* SrMgZnTe [F-43m]: r²SCAN+rVV10 E_form -0.38 eV per atom
* ordered K1.5Na0.5NiO4 [P-3m1]: r²SCAN+U E_form -0.82 eV per atom
* BaCu2Si2 [I4/mmm]: r2SCAN E_form -0.26 eV per atom
* CsKO [F-43m]: r²SCAN+rVV10 E_form -1.14 eV per atom
* Li2SbTe5 [P4/mmm]: PBEsol E_form -0.32 eV per atom
* Sc3I5Br [P3m1]: r²SCAN+rVV10 E_form -1.35 eV per atom
* La3Ac3B2N7 [Cm]: r²SCAN+rVV10 E_form -1.50 eV per atom
* TiSCl [Pmmn]: HSE06+D3 E_form -1.71 eV per atom
* (NO2)BrF6 [R-3]: PBE+D3 E_form -0.82 eV per atom
* AcOsN2 [P4/mmm]: PBEsol E_form -0.78 eV per atom
* Li2SnCl6 [P-31m]: r²SCANh E_form -1.52 eV per atom
* Pd5Hg3 [Cmmm]: r²SCAN+rVV10 E_form -0.24 eV per atom